Within vdW-DF-C09, CsK3S2 (Ibam) is found to have a conduction-band effective mass of 0.34 m0. Within DFT-r2SCAN, AgNCO (R3m) (keeping the NaNCO lattice) is found to have a conduction-band effective mass of 0.64 m0. Cd2HfTiO6 (R3) ([0001] axis strained uniaxially by -1.5%) was studied in DFT-HSE06, where its conduction-band effective mass equals 0.77 m0. Within r2SCAN+rVV10, MgMnSn2O6 (R3) is found to have a conduction-band effective mass of 0.28 m0. Ag2CdSiS2Se2 (C2) (+1.6% biaxial strain parallel to (001)) was studied in mBJ, where its conduction-band effective mass equals 0.24 m0. Within r2SCAN+rVV10, C5H9Cl4Hg2NO2 (P1) is found to have a conduction-band effective mass of 1.06 m0. Within optPBE-vdW, BaZrO3 (I4/mcm) (+4.5% shear strain between [100] and [001]) is found to have a conduction-band effective mass of 0.54 m0. HgGa4As4Se (R3m) was studied in mBEEF, where its conduction-band effective mass equals 0.03 m0. Pb2ScTaO6 (Pmm2) was studied in SCAN+rVV10, where its conduction-band effective mass equals 0.33 m0. Within DFT-PBEsol, Ca2Al2O5 (dicalcium aluminate) (Immm) is found to have a conduction-band effective mass of 0.49 m0. YAlCl6 (C2) (-1% biaxial strain parallel to (001)) was studied in r2SCAN+D3(BJ), where its conduction-band effective mass equals 1.15 m0. Within DFT-PBEsol, BaSr2MgP2O (I4mm) is found to have a conduction-band effective mass of 0.32 m0. Within vdW-DF, Ba2AuSe2Br (R-3m) is found to have a conduction-band effective mass of 0.52 m0. Within r2SCAN+rVV10, C10H14O4Pt (P-1) (+0.5% biaxial strain parallel to (001)) (remark: doubtful) is found to have a conduction-band effective mass of 2.61 m0. Within DFT-PBEsol, MgCd2Zn3S6 (P3m1) (P3m1 site ordering, fraction of unlike pairs = 21%) is found to have a conduction-band effective mass of 0.16 m0. Within DFT-r2SCAN, pyrite-type GeN2 (Pa-3) (-2% uniaxial strain along [111]) is found to have a conduction-band effective mass of 0.52 m0.